According to LAK on r2SCAN geometries, an O atom (bonded to 1 In and 2 Zn at 1.97 to 2.09 Å) in amorphous InGaZnO_x (In/Ga/Zn molar ratio 5/1/6) (undefected host, quenched structure no. 3) (remark: such values missed their lab check; a learned potential made the glass; the sign means little, as η is near 1) has a ¹⁷O C_Q of 2.33 MHz.
At the ωB97X-D3(BJ) level, the gas-phase addition MoO2F2 + SiH4 → MoO(SiH3)(OH)F2 shows a ΔS‡ (298 K, 1 bar, singlet path, vs. separated reactants) of -135.4 J/(mol K) and a ΔE_ZPE (singlet TS minus separated reactants) of -0.2 kJ mol⁻¹.